Computed values

| formula | case | theory | remark | result |
|---|---|---|---|---|
| organosilicate glass (SiCOH) with CH3/Si = 2/3 (Si₂₇C₁₈O₄₅H₅₄ model) | reaction Si-O + HF → Si-F + H-O of one molecule with one Si-O bond, for one representative 1.63 Å Si–O bond, attacked Si coordinated by 3 O and 1 C, leaving O by 2 Si, Si–O–Si angle 148° | transition-state theory on r²SCAN+rVV10 | not checked against measurements; the glass is a bond-switching model; the highest of 2 saddles; no tunnelling or back reaction | log10 of the pre-exponential factor in s⁻¹ at 900 °C, including the zero-point contribution 12.8 |
| borophosphosilicate glass with three B and two P to 14 Si (modelled as Si28B6P4O75) | reaction P-O + H2 → P-H + H-O of one molecule with one P-O bond, at one 1.57 Å bond picked for a low product, with the attacked P bonded to 4 O, and the leaving O to 1 P and 1 Si at an angle of 163° to the bond | transition-state theory on r²SCAN+rVV10 | not checked against measurements; the glass is a bond-switching model; the highest of 2 saddles; the H passes by way of another atom; a higher saddle may lie on the way; no tunnelling or back reaction | log10 of the pre-exponential factor in s⁻¹ at 900 °C, including the zero-point contribution 10.7 |
| hydrogenated amorphous silicon carbonitride (SiCN:H) with 39% H (modelled as Si36N22C28H54) | reaction Si-CH3 + HCl → Si-Cl + CH4 of one molecule with one Si-CH3 bond, at one 1.87 Å bond picked as typical, with the attacked Si bonded to 4 C, and the leaving C to 3 H and 1 Si at angles of 111°, 111° and 112° to the bond | transition-state theory on r²SCAN+rVV10 | not checked against measurements; the glass is a bond-switching model; a higher saddle may lie on the way; no tunnelling or back reaction | log10 of the pre-exponential factor in s⁻¹ at 25 °C, including the zero-point contribution 13.3; log10 of the reaction rate constant k in s⁻¹ at 400 °C, starting from the molecular precursor state beside the bond -2.0; log10(r/s⁻¹) for the per-bond rate r at 400 °C and an equilibrium gas pressure of 1 bar -4.9; log10 of the pre-exponential factor in s⁻¹ at 400 °C, including the zero-point contribution 13.1; log10 of the reaction rate constant k in s⁻¹ at 900 °C, starting from the molecular precursor state beside the bond 4.4; log10(r/s⁻¹) for the per-bond rate r at 900 °C and an equilibrium gas pressure of 1 bar -0.2 |
| fluorinated silica glass (SiOF) at 7 at.% F (simulated as Si₃₆F₈O₆₈) | reaction Si-O + HF → Si-F + H-O of one molecule with one Si-O bond, one typical bond, r = 1.62 Å, θ(Si–O–Si) = 150°, nearest neighbors of attacked Si: 4 O, of leaving O: 2 Si | transition-state theory on r²SCAN+rVV10 | not checked against measurements; the glass is a bond-switching model; no tunnelling or back reaction | log10 of the pre-exponential factor in s⁻¹ at 25 °C, including the zero-point contribution 13.2; log10 of the reaction rate constant k in s⁻¹ at 400 °C, starting from the molecular precursor state beside the bond 2.4; log10(r/s⁻¹) for the per-bond rate r at 400 °C and an equilibrium gas pressure of 1 bar -2.2; log10 of the pre-exponential factor in s⁻¹ at 400 °C, including the zero-point contribution 12.6; log10 of the reaction rate constant k in s⁻¹ at 900 °C, starting from the molecular precursor state beside the bond 6.5; log10(r/s⁻¹) for the per-bond rate r at 900 °C and an equilibrium gas pressure of 1 bar 1.1 |